- monoclinic HfO2 (P21/c), S on O's site next to interstitial N: HSE06 (remark: S_O–N_i(-1) can rearrange into a lower defect; S_O–N_i can rearrange into a lower defect; a level of S_O–N_i may be missing) metastable (2-/-) thermodynamic transition level above the valence band edge 3.58 eV, metastable (2-/-) thermodynamic transition level below the conduction band edge 2.11 eV